Simulation summary

* triclinic RuOs3GeSn3 in P1: MACE-MPA-0 (machine-learned potential) compression modulus 167 GPa
* TaNb2P3 in C2: PET-OMAD-S+D3(BJ) (machine-learned potential) compression modulus 201 GPa
* TaMnFe4 in P63mc: MACE-MPA-0 (machine-learned potential) compression modulus 140 GPa
* Cd6Se5S in P31m: GGA-PBEsol compression modulus 53 GPa
* ScIn3O6 in R3: SevenNet-0 (machine-learned potential) compression modulus 156 GPa
* cubic Zr4CN3 in Pm-3m: PET-OMAD-S (machine-learned potential) compression modulus 232 GPa
* monoclinic Ga3Al3As5P in Cm: SevenNet-l3i5 (machine-learned potential) compression modulus 65 GPa
* HfTaC2 in P4/mmm: PET-OMAD-S (machine-learned potential) compression modulus 268 GPa